DFT results

ScCr2Co [Pmma], no spin by DFT-r2SCAN → calculated bandgap 0.00 eV